{"compound": "Mg26CrO27", "space_group": "I4/mmm, tetragonal", "method": "DFT (r2SCAN)", "formation energy [eV per atom]": -2.9}
{"compound": "Na7Lu8PdS16", "space_group": "R3m", "method": "DFT-PBEsol", "shear modulus [GPa]": 30, "Young's modulus [GPa]": 73}
{"compound": "Zn16OS15", "space_group": "I-43m, cubic", "method": "DFT (r2SCAN)", "density [g/cm³]": 4.22, "energy above competing phases [meV/atom]": 19, "cohesive energy [eV/atom]": 3.21}
{"compound": "Pa3Al", "space_group": "I4/mmm, tetragonal", "method": "r²SCAN+rVV10", "shear modulus [GPa]": 55, "Young's modulus [GPa]": 140}
{"compound": "Mg26MnO27", "space_group": "Fm-3m, cubic", "method": "DFT (r2SCAN)", "volume [Å³ per atom]": 9}
{"compound": "Cu26Pb", "space_group": "Fm-3m, cubic", "method": "DFT-PBEsol", "volume [Å³ per atom]": 12}
{"compound": "ScAuGe", "space_group": "P63mc", "system": "(10-11) surface", "method": "DFT (r2SCAN)", "surface energy [J/m²]": 1.4}
{"compound": "Zn3Al(1 1 1)", "space_group": "I4/mmm, tetragonal", "method": "r²SCAN+rVV10", "surface energy [J/m²]": 0.9}
{"compound": "Zn16TeS15", "space_group": "I-43m, cubic", "method": "DFT (r2SCAN)", "volume [Å³ per atom]": 20}
{"compound": "CeOs2B2(0 1 0)", "space_group": "Fddd, orthorhombic", "method": "r²SCAN+rVV10", "work function [eV]": 4.1}
{"compound": "Zn16SbS15", "space_group": "I-43m, cubic", "method": "DFT (r2SCAN)", "net magnetic moment [μB per atom]": 0.0}
{"compound": "Sc2Au(2 1 0)", "space_group": "Pnma, orthorhombic", "method": "DFT (r2SCAN)", "work function [eV]": 3.7}
{"compound": "ZrIn3", "space_group": "I4/mmm, tetragonal", "method": "r²SCAN+rVV10", "formation energy [eV per atom]": -0.4}
{"compound": "InGa15N16", "space_group": "P3m1", "method": "r²SCANh", "calculated band gap with spin-orbit coupling [eV]": 2.83, "density [g/cm³]": 6.24, "energy above competing phases [meV/atom]": 16}
{"compound": "ScIn3", "space_group": "I4/mmm, tetragonal", "method": "r²SCAN+rVV10", "bulk modulus [GPa]": 70}
{"compound": "LiNi2Si", "space_group": "Fm-3m", "method": "DFT (r2SCAN)", "volume [Å³ per atom]": 10}
{"compound": "ThMg2Si2(1 1 0)", "space_group": "P4/mmm, tetragonal", "method": "DFT (r2SCAN)", "work function [eV]": 3.7}
{"compound": "GaAs", "method": "hybrid DFT (HSE06)", "calculated band gap [eV]": 1.4, "experiment": "band gap = 1.42 eV (zincblende, 298 K)"}
{"compound": "Mo2OsB2(1 1 0)", "space_group": "Pnnm, orthorhombic", "method": "r²SCAN+rVV10", "surface energy [J/m²]": 3.4}
{"compound": "ThMg2Ge2(0 0 1)", "space_group": "P4/mmm, tetragonal", "method": "DFT (r2SCAN)", "surface energy [J/m²]": 1.0}
{"compound": "antiperovskite Ba3SnO(1 0 0)", "method": "r²SCAN+rVV10", "surface energy [J/m²]": 0.8}
{"compound": "AlB2-type ZrB2", "space_group": "P6/mmm", "system": "(11-22) surface", "method": "r²SCAN+rVV10", "work function [eV]": 3.8, "experiment": "ZrB2 (P6/mmm): work function = 3.67 eV (extrapolated to 0 K; increases linearly with temperature, thermionic emission)"}
{"compound": "CaCo2Ge2", "space_group": "I4/mmm", "method": "r²SCAN+rVV10", "density [g/cm³]": 6.39, "energy above competing phases [meV/atom]": -50, "cohesive energy [eV/atom]": 4.47, "states at Fermi level [per eV per atom]": 0.33}
{"compound": "Ca15CoS16", "space_group": "I4/mmm, tetragonal", "method": "DFT (r2SCAN)", "largest atomic moment [μB]": 2.57, "magnetisation [T]": 0.05, "lead of parallel spins over the best other order [meV per magnetic atom]": 5}